LDA gives a (010)-oriented Cu₂ZnSnSeTe₃ surface (space group Cm, #8) (slab thickness = 12.7 Å) a theoretical lowest direct band-gap energy E_dir of 0.456 eV.
r2SCAN predicts that Au_Zn in Ag₂ZnCl₄ (space group I4̄, #82) (sublattice concentration 1/5) has a unit-cell edge length c of 11.19 Å, an average distance from the impurity site to the 4 nearest atoms of 2.549 Å and a change in cell volume per atom of -1.268 %.